Computed values

When MoO2Br2* → MoO2Br* + Br* on O-precovered, Si-terminated tetragonal MoSi2(112) (12.1 O/nm²) (1.24 nm² of surface per periodic cell) is calculated with harmonic transition-state theory on RPBE//rev-vdW-DF2 (remark: the surface itself rearranges; the layer rearranges into a higher form than its reference, and a lower one may exist; the layer has a lower arrangement that the search missed; may include a further rebuilding of the surface), the base-10 logarithm of the per-site reverse rate constant in s⁻¹ at 300 °C and unit coverages is -13.9. When a nickel dopant on a zirconium site in monoclinic zirconium oxide (P21/c) (charge +1, spin 1/2, about C1 symmetry, nucleus: O with 1 Ni at 1.85 Å and 2 Zr at 2.10 to 2.17 Å, 2.56 Å from the atom with the most spin) is calculated with hybrid DFT (HSE06) (remark: a lower, rearranged state exists), the p-orbital spin population in the atom's PAW sphere is 0.034 electrons.